When MgBe2N2 (P-3m1) is calculated with DFT-r2SCAN, the ⟨V<sub>Bader</sub>⟩(Mg) is 4.5 Å^3, the ⟨V<sub>Bader</sub>⟩(Be) is 1.4 Å^3 and the ⟨V<sub>Bader</sub>⟩(N) is 15.3 Å^3.
When palladium platinum selenide (Pd<sub>2</sub>PtSe<sub>6</sub>) (C2/m, no. 12) is calculated with r2SCAN+rVV10, the ⟨V<sub>Bader</sub>⟩(Pd) is 15.4 Å^3, the ⟨V<sub>Bader</sub>⟩(Pt) is 17.5 Å^3 and the ⟨V<sub>Bader</sub>⟩(Se) is 25.4 Å^3.
We ran DFT-r2SCAN on lithium iron germanide (LiFe<sub>6</sub>Ge<sub>4</sub>) (R-3m, no. 166) and found that its ⟨V<sub>Bader</sub>⟩(Li) is 3.4 Å^3, its ⟨V<sub>Bader</sub>⟩(Fe) is 11.7 Å^3 and its ⟨V<sub>Bader</sub>⟩(Ge) is 17.8 Å^3.
We ran DFT-r2SCAN on CsFO<sub>3</sub>U (P2<sub>1</sub>/m, no. 11) and found that its ⟨V<sub>Bader</sub>⟩(Cs) is 34.4 Å^3, its ⟨V<sub>Bader</sub>⟩(U) is 15.1 Å^3, its ⟨V<sub>Bader</sub>⟩(O) is 15.9 Å^3 and its ⟨V<sub>Bader</sub>⟩(F) is 16.9 Å^3.
We ran r2SCAN+U+rVV10 on thallium silver vanadium chloride (Tl<sub>2</sub>AgVCl<sub>6</sub>) (C2/m, no. 12) and found that its ⟨V<sub>Bader</sub>⟩(Tl) is 32.9 Å^3, its ⟨V<sub>Bader</sub>⟩(Ag) is 19.1 Å^3, its ⟨V<sub>Bader</sub>⟩(V) is 9.1 Å^3 and its ⟨V<sub>Bader</sub>⟩(Cl) is 28.1 Å^3.
We ran DFT-r2SCAN on lanthanum platinum germanide (LaPt<sub>3</sub>Ge) (P4mm, no. 99) and found that its ⟨V<sub>Bader</sub>⟩(La) is 20.0 Å^3, its ⟨V<sub>Bader</sub>⟩(Pt) is 21.0 Å^3 and its ⟨V<sub>Bader</sub>⟩(Ge) is 13.9 Å^3.
We ran DFT-r2SCAN on the Co-Ni-Ga compound CoNi<sub>5</sub>Ga<sub>6</sub> (Immm, no. 71) and found that its ⟨V<sub>Bader</sub>⟩(Co) is 11.9 Å^3, its ⟨V<sub>Bader</sub>⟩(Ni) is 12.1 Å^3 and its ⟨V<sub>Bader</sub>⟩(Ga) is 11.8 Å^3.
We ran DFT-r2SCAN on N<sub>2</sub>OSr<sub>3</sub>Zn (P4/mmm, no. 123) and found that its ⟨V<sub>Bader</sub>⟩(Sr) is 18.0 Å^3, its ⟨V<sub>Bader</sub>⟩(Zn) is 19.7 Å^3, its ⟨V<sub>Bader</sub>⟩(O) is 18.0 Å^3 and its ⟨V<sub>Bader</sub>⟩(N) is 18.6 Å^3.
We ran DFT-r2SCAN on Ni5Pt7 (C2) and found that its ⟨V<sub>Bader</sub>⟩(Ni) is 10.3 Å^3 and its ⟨V<sub>Bader</sub>⟩(Pt) is 16.0 Å^3.
When the Ba-Pt-Ag compound Ba<sub>2</sub>Pt<sub>5</sub>Ag<sub>5</sub> (Pmmm, no. 47) is calculated with DFT-r2SCAN, the ⟨V<sub>Bader</sub>⟩(Ba) is 24.0 Å^3, the ⟨V<sub>Bader</sub>⟩(Pt) is 22.0 Å^3 and the ⟨V<sub>Bader</sub>⟩(Ag) is 17.7 Å^3.
We ran r2SCAN+rVV10 on Br<sub>4</sub>Cs<sub>5</sub>F (I4, no. 79) and found that its ⟨V<sub>Bader</sub>⟩(Cs) is 40.0 Å^3, its ⟨V<sub>Bader</sub>⟩(Br) is 47.5 Å^3 and its ⟨V<sub>Bader</sub>⟩(F) is 21.2 Å^3.
We ran DFT-r2SCAN on the Hf-Rh-In compound HfRhIn<sub>5</sub> (P4/mmm, no. 123) and found that its ⟨V<sub>Bader</sub>⟩(Hf) is 17.8 Å^3, its ⟨V<sub>Bader</sub>⟩(Rh) is 20.7 Å^3 and its ⟨V<sub>Bader</sub>⟩(In) is 22.5 Å^3.